Computed values

| formula | space group | case | functional | result |
|---|---|---|---|---|
| Y2ScPt6Pd3 | C2/m | +1.5% biaxial strain in the (010) plane | HISS | electronic DOS in a window of about ±0.4 eV centered on the Fermi energy 0.381 states/eV per atom; total energy per atom referenced to zero strain 7.639 meV/atom; mean in-plane stress σ∥ (positive = tensile) 4.830 GPa |
| Ga2AlAsSb2 | P3m1 | +0.75% [0001] uniaxial strain | DFT-r2SCAN | atomic volume 27.2 A^3/atom |